Calculated properties

formula & space group & theory & spectral reflectance R(λ) at 450 nm [%] & spectral reflectance R(λ) at 550 nm [%] & spectral reflectance R(λ) at 633 nm [%] & spectral reflectance R(λ) at 650 nm [%] \\
\hline
SrMg$_{3}$Cu$_{2}$ intermetallic & P6/mmm & DFT-r2SCAN & 70 & 79 & 78 & 79 \\
tungsten aluminum silicide W$_{6}$AlSi & Pm$\bar{3}$ & DFT-r2SCAN & 57 & 57 & 55 & 55 \\
Sc$_{2}$IrIn intermetallic & P4/mmm & DFT-r2SCAN & 46 & 49 & 53 & 53 \\
Sc$_{5}$Ag$_{4}$Ga intermetallic & P4/mmm & DFT-r2SCAN & 40 & 40 & 49 & 50 \\
lanthanum magnesium zinc germanide La$_{2}$MgZn$_{3}$Ge$_{4}$ & P$\bar{4}$m2 & DFT-r2SCAN & 57 & 55 & 54 & 54 \\
RhSi4As4 & P1 & DFT-r2SCAN & 45 & 41 & 33 & 32 \\
ruthenium sulfide Ru$_{3}$S$_{8}$ & R$\bar{3}$ & DFT-r2SCAN & 41 & 36 & 35 & 34 \\
Ba$_{2}$Pd$_{2}$Bi$_{3}$ intermetallic & Cmcm & r2SCAN+rVV10 & 40 & 46 & 47 & 48 \\
zirconium sulfide Zr$_{2}$S$_{3}$ & P2$_{1}$/m & DFT-r2SCAN & 25 & 16 & 29 & 35 \\
MgRhAl$_{11}$ intermetallic & C2/m & DFT-r2SCAN & 77 & 78 & 78 & 78 \\
LaPd$_{2}$Al intermetallic & Pnma & DFT-r2SCAN & 50 & 53 & 58 & 58 \\
calcium nickel silicide Ca$_{3}$Ni$_{3}$Si$_{2}$ & Pnma & DFT-r2SCAN & 42 & 53 & 59 & 59 \\
Mg7Rh & R-3m & DFT-r2SCAN & 71 & 71 & 73 & 73 \\
Y6CN2S3 & C2/m & DFT-r2SCAN & 20 & 19 & 11 & 11 \\
lanthanum tin oxide La$_{3}$SnO & Cmmm & r2SCAN+rVV10 & 46 & 50 & 51 & 51 \\
barium palladium tin silicide BaPdSn$_{2}$Si & I4mm & DFT-r2SCAN & 56 & 55 & 51 & 51 \\